Crystal  Symmetry  Case  Method  Remark  Result  lab value
ZrMoN2  P-6m2  +0.5% biaxial strain in the (0001) plane  PET-OMAD-S (machine-learned potential)  -  lowest optical phonon at the zone centre (negative if imaginary) 146.2 cm⁻¹  -
Li3PS4  I-42m  -  PET-OMat-S (machine-learned potential)  -  lowest optical phonon at the zone centre (negative if imaginary) 103.4 cm⁻¹  -
platinum diselenide (PtSe₂)  -  nanosheet  PW91  -  lowest optical phonon at the zone centre (negative if imaginary) 171.2 cm⁻¹  -
HfTi₆C₇  R3̄m  -  GFN1-xTB (tight binding)  -  lowest optical phonon at the zone centre (negative if imaginary) 75.50 cm⁻¹  -
Ge₁₃C₃  Cm  -  GFN1-xTB (tight binding)  doubtful: it relaxed to a cell whose proportions differ from the given one's by over 8%  lowest optical phonon at the zone centre (negative if imaginary) 59.06 cm⁻¹  -
gamma-stannous fluoride  -  +2% (001) biaxial strain, out-of-plane dimension fixed  GGA-PBEsol  -  lowest optical phonon at the zone centre (negative if imaginary) 40.04 cm⁻¹; mean electronic relative permittivity 3.552; long-wavelength refractive index (mean over directions) 1.885; birefringence (extraordinary less ordinary index) 0.006  -
InGa₃TeSe₃  P3m1  under 6 GPa  MACE-MPA-0+D3(BJ) (machine-learned potential)  -  lowest optical phonon at the zone centre (negative if imaginary) 14.61 cm⁻¹  -
alpha-quartz SiO2  P3221  -2.4% biaxial strain in the (0001) plane  GGA-PBEsol  -  lowest optical phonon at the zone centre (negative if imaginary) 129.8 cm⁻¹; mean electronic relative permittivity 2.545; long-wavelength refractive index (mean over directions) 1.595; birefringence (extraordinary less ordinary index) 0.019  unstrained SiO2 (quartz, P3121): refractive index = 1.553 (at 589.3 nm, 293 K), size of the birefringence = 0.009 (approximate value); unstrained SiO2 (α-quartz, P3121): electronic permittivity = 2.4